Calculated properties

formula & space group & functional & result \\
\hline
Cu$_{2}$SiO$_{3}$ & P-42m & hybrid DFT (HSE06) & volume 26.6 Å³ per atom \\
Ti$_{5}$N$_{2}$ & C2/c & DFT (r2SCAN) & volume 13.1 Å³ per atom \\
PbRb$_{2}$S$_{3}$ & C2/m & DFT (r2SCAN) & formation energy -0.90 eV per atom \\
SnRu$_{4}$Hf$_{2}$Ge(112) surface & P4/mmm & DFT (r2SCAN) & surface energy 2.18 J/m² \\